transition-state theory on optB88-vdW//r²SCAN+rVV10 gives the reaction [C5HF6O2]* + MoO2Cl2 → Cl* + [C5HF6O2]MoO2Cl* at a full inhibitor layer of hexafluoroacetylacetone (enol) (bound by Hhfac → C5HO2F6* + ½ H2; 2.6 per nm²) on Mo(110) (clean surface) (1.54 nm² cell, gas at 10 Pa) (remark: not checked against measurements; no saddle was found; the product can fall back, so it assumes a further step that takes 1 s; the products lie above the transition state; with estimated vibrations) a log10 of the net rate per site in s⁻¹ at 250 °C, for this reaction in the absence of competing ones of -21.8, a log10 of the net rate per site in s⁻¹ at 400 °C, for this reaction in the absence of competing ones of -20.1 and a log10 of the net rate per site in s⁻¹ at 550 °C, for this reaction in the absence of competing ones of -19.0.

rev-vdW-DF2 predicts that MoH adspecies on the Si termination of Mo5Si3(110) has an adsorbate net charge from Bader charge analysis of -0.20 e, a Δφ on adsorption at 1.01 nm² per adsorbate of -0.37 eV and a harmonic ν_max of the adsorbate of 1363 cm-1.

ωB97M-V//ωB97X-D3(BJ) gives gaseous Pt(MeCp)Me2 (name: dimethyl(methylcyclopentadienyl)platinum) a positive-ion energy change on relaxing from the neutral's geometry of -0.31 eV and a ΔE for anion relaxation from the neutral equilibrium structure of -0.32 eV.

rev-vdW-DF2 predicts that the band of the Si-H stretch of SiH3 bonded to Si (the lower in wavenumber of 2 such; one mode per cell) at the reacting site after the step SiH4(g) → SiH3* + H* (at an atom of a step's edge and the lower terrace's nearest (bare Si and bare C); with very narrow terraces) on otherwise H-covered 4H-SiC(000-1) with bilayer steps (2.6 nm² cell) (remark: the product may have lower forms) has a harmonic vibrational wavenumber ν̃ of 2089 cm-1.

PBEsol ΔSCF on HSE06 geometries gives an O atom (bonded to 2 Al at 1.87 to 1.94 Å, 1 Zn at 2.04 Å and 1 In at 2.35 Å; 0.2 Å into the amorphous In3GaZn2O8 from the interface) in a stack of Al2O3 on In3GaZn2O8 (both amorphous) (remark: atoms' shifts narrowly missed their lab check; one small model of the interface) an EB − ⟨EB⟩ for O 1s (average taken inside the amorphous In3GaZn2O8) of 0.86 eV, an O 1s XPS shift (initial-state part, referenced to the average peak position inside the amorphous In3GaZn2O8 film) of 0.36 eV and a final-state contribution to the O 1s core-level shift relative to the mean line inside the amorphous In3GaZn2O8 of 0.50 eV.

r²SCAN+rVV10 gives an unsupported (101) nanosheet comprising 5 cationic layers of orthorhombic Pca21-ZrO2 (polar axis c, bare, faces named by its polarization as cut) (remark: not checked against measurements; the film left that phase as it relaxed, and what it became depends on the search) an effective coordination number in cation layer 1, counted from the positively polarized surface of 5.1, an effective coordination number in cation layer 2, counted from the positively polarized surface of 5.9, an effective coordination number in cation layer 3, counted from the positively polarized surface of 5.8, an effective coordination number in cation layer 4, counted from the positively polarized surface of 5.9 and an effective coordination number in cation layer 5, counted from the positively polarized surface of 5.1.

DFT-r2SCAN gives a lanthanum–hydrogen defect pair (La_Al–H_i) in alpha-Al2O3 (R-3c, rhombohedral) (charge -1) an Al Bader charge averaged over 2 atoms located 2.6 Å from the center of the defect of 2.50 e, a net Bader charge of one oxygen atom located 2.8 Å from the centre of the defect of -1.68 e, a net Bader charge of one oxygen atom located 3.2 Å from the centre of the defect of -1.63 e, a Bader charge of one O atom 3.3 Å from the defect center (lower value of the 2 types at that distance) of -1.67 e, a Bader charge on a single O atom at 3.3 Å from the defect centre, the higher of 2 distinct values there of -1.59 e and a net Bader charge of one aluminum atom located 3.3 Å from the centre of the defect of 2.50 e.

one-shot HSE06 on r²SCAN+rVV10 orbitals and geometries gives a vacuum-separated Hf0.5Zr0.5O2 (111) slab containing 5 cation layers and constructed from the monoclinic structure (space group P21/c) (Hf and Zr in alternate planes, with 5 H2O taken up on each face per 49 Å² cell) (remark: not checked against measurements; some molecules are loosely bound and turn easily; sensitive to the arrangement of H; the k-mesh can miss a band edge) an electron affinity (EA) from the bulk conduction band minimum, higher-vacuum-level face of 0.76 eV and a bulk-referenced electron affinity (lower-vacuum-level side) of 0.67 eV.

HISS predicts that near-interface O vacancy in SiO2/Si(001) (0.0 Å into the Si from interface 1, total charge 0, reaction: Si-Si + HF → Si-F + H-Si) (remark: one path at one site in one model; an end point may not be fully relaxed; the path dips below its end; the reactants have a lower arrangement; not checked against measurements) has a ΔE_rxn of -0.20 eV.

B3LYP-D4/C-PCM predicts that the second intermediate in the aqueous cleavage of the Mo-O bond of MoO2(OH)-OMoO2OH (a cluster model of MoO3) by HF with H3O⁺ (3 further explicit waters, etchant at 1 mol/L, its parts already together, a path on which the metal first binds the new group; at this point: with the bond whole and a new group other than water on the metal) has a Mo–O_LG distance (LG: leaving group) of 2.337 Å, a d(Mo–F) of the new bond of 1.890 Å and a ∠(new ligand–central atom–leaving group) of 80 deg.

rev-vdW-DF2//r²SCAN+rVV10 predicts that the reaction RuO4 → RuO3* + O* at a full inhibitor layer of 2,2,6,6-tetramethyl-3,5-heptanedione (enol) (bound by Hthd → C11H19O2* + ½ H2; 1.3 per nm²) on Cu(111) (clean surface) (1.48 nm² cell) (remark: not checked against measurements; the inhibitors move aside, over an unknown barrier) has an energy of the adsorbed products relative to the separated reactants of -2.42 eV.

B3LYP-D4/C-PCM predicts that the second intermediate in the aqueous cleavage of the Si-Si bond of SiF-Si at a corner of a ten-atom cage cut from silicon and capped with H, as on a (111) face (a cluster model of silicon) by HF (3 further explicit waters, etchant at 1 mol/L, associative path; at this point: with the bond broken and a new group on the center) has an interatomic distance r(Si-Si) for the bond to the departing group of 3.795 Å.

r²SCAN-D4/SMD//B3LYP-D4 with no outer waters gives the substitution step from [Si(OH)4] + C6H6O3 to [Si(C6H5O3)(OH)3] + H2O in water (ligand, in any protonation state: maltolate) (remark: not checked against measurements, and ωB97M-V/SMD's mean absolute error on binding constants is 8.1 log units) a base-10 logarithm of the equilibrium constant at 25 °C of -2.3.

PBE0-D3(BJ)//ωB97X-D3(BJ) predicts that the gas-phase dissociative electron attachment e⁻ + Ta(NtBu)(NH2)2 → Ta(NH2)2 + NtBu⁻ (remark: not checked against measurements) has a thermochemical threshold at 0 K of 5.78 eV.

DFT-r2SCAN predicts that an In atom (neighbours O at 2.13, 2.16, 2.17, 2.17 and 2.64 Å; H at 1.80 Å; nearest metal In at 3.22 Å; 1.8 Å from the defect) at interstitial H (charge -1; as H on metal; nearest metals In at 1.8 Å, In at 1.8 Å, In at 3.2 Å, In at 3.3 Å and In at 3.5 Å) in amorphous In-Ga-Zn oxide (In:Ga:Zn = 10:1:1) (remark: such values missed their lab check, which had only other elements; a learned potential made the glass; usually not the lowest form at this charge; includes a lasting rearrangement of the glass) has a nuclear quadrupole interaction constant C_Q(¹¹⁵In) of 233 MHz and an electric-field-gradient (EFG) asymmetry η of 0.30.

r²SCAN-D4//ωB97X-D3(BJ) gives the gas-phase dissociative ionization e⁻ + RuCpCl(CO) → RuCl(CO)⁺ + Cp + 2 e⁻ (remark: not checked against measurements) a thermochemical threshold at 0 K of 12.53 eV.

HSE06 on r²SCAN geometries gives an O atom (bonded to 3 Ga; 3.21 Å from the defect) at interstitial H (charge +1; as a hydroxyl; nearest metals Ga at 2.3 Å, Zn at 2.5 Å, In at 2.6 Å, Ga at 2.8 Å and Zn at 3.4 Å) in a-InGaZnO4 at a low density of 5.24 g/cm³ (remark: such values missed their lab check; a learned potential made the glass; includes a lasting rearrangement of the glass) an oxygen-17 quadrupolar coupling C_Q of 5.06 MHz.

HSE06-D3(BJ)//r²SCAN+rVV10 gives the reaction Ga(py)* + 3 F* → Ga vacancy + GaF3(py)(g) (py = pyridine) at a top Ga atom (originally bonded to 3 F and 2 O) on (010) surface of fluorinated β-Ga2O3, 11.6 F atoms/nm² (1.37 nm² cell) (remark: not checked against measurements; the surface is metastable, as it has a lower form) an energy required for desorption of the etch product of 4.65 eV.

ωB97M-V/SMD//B3LYP-D4 gives the third intermediate in the aqueous cleavage of the Si-O bond of Si(OH)3-OH by HF with HCl (3 further explicit waters, etchant at 1 mol/L, its parts already together, associative path; at this point: adduct) a Si(central)–O(leaving) Wiberg index of 0.34, an IAO atomic charge at the Si centre of 1.94 e, an IAO charge q(O) of the leaving atom of -0.71 e and a WBI of the newly formed Si–F bond of 0.53.

r²SCAN+rVV10 gives an N atom (in C6H18HfN3; bonded to 2 C and Hf, and to W of the surface; one of 2 alike) of the adsorbed product of the step Hf(NMe2)4 → Hf(NMe2)3* + NMe2* on bare W(110) (coverage 0.88 per nm²) (remark: the product may have lower forms) a d(N–C) of 1.47 Å, a d(N–Hf) of 2.17 Å, a length of the N-W bond to the substrate of 2.26 Å and a height z (z = 0 at the top heavy atom of the adsorbate-free surface) of 2.4 Å.

r²SCAN on r²SCAN+rVV10 geometries predicts that a C atom (bonded to 3 H and C; one of 2 alike) of intact adsorbed HNEt2 on bare CoSi2(111), ending in a Si-Co-Si trilayer (coverage 0.91 per nm²) (remark: the hole is probably overscreened in this small cell) has a net Bader charge of the core-ionized carbon atom, core-hole charge included of -1.13 e and a ΔN_Bader of the adsorbate (core-hole state minus ground state, overestimates charge transfer) of 0.28.

rev-vdW-DF2 predicts that HF on unpassivated IrO2(110) (coverage 0.83 per nm², reacted: split into F (on Ir) and H (on O), 1 F-H bond opened) (remark: the same calculation in r2SCAN+rVV10 missed its lab check; the thin slab distorts) has a reactive adsorption energy from the gas (negative if exothermic) of -2.07 eV.

r²SCAN+rVV10 predicts that the reaction N-H* + HfCp(NMe2)3 → N-Hf(C5H5)(NMe2)2* + HNMe2 (HfCp(NMe2)3 = (cyclopentadienyl)tris(dimethylamido)hafnium) on amorphous Si3N4 with 4.3 × 10¹⁴ F/cm² and 4.3 × 10¹⁴ NH/cm² (1.16 nm² cell) (remark: its edge-sharing tetrahedra may be unusually reactive; one patch of a glass that a learned potential made; other bonds change too; the slab has a lower form) has a newly formed Hf-N bond length in the product of 1.97 Å.

ωB97X-D3(BJ) gives gaseous CuCl(C2Me2) (name: (2-butyne)chlorocopper) a Hirshfeld charge on Cu of 0.36 e, a Hirshfeld charge on Cl of -0.46 e and a Hirshfeld charge on the 2-butyne ligand of 0.10 e.